Computed values

Formula; Case; Theory; Remark; Result
Pca2_1 Hf0.5Zr0.5O2(001) ferroelectric capacitor with Ni(001) electrodes under short-circuit boundary conditions; thickness = 10 cation planes, ordered alloy configuration, misfit strain applied to the fcc Ni electrodes, abrupt interfaces and a single domain assumed, polarization w.r.t. nonpolar cubic fluorite; PBEsol on r2SCAN+rVV10 geometries; "the same calculation in r2SCAN+rVV10 missed its lab check; includes any change in the interface's bonding"; change in the electron barrier on polarization switching (pointing away from the electrode minus toward it) -0.46 eV
N_Si near the Si4O5N2/Si(001) interface; located in Si, interface 1 at a distance of 7.3 Å; HSE06; "one site in one model; this method missed its lab check"; "transition level above valence band of Si (+1/0) 0.21 eV; transition level above valence band of Si (0/-1) 0.90 eV"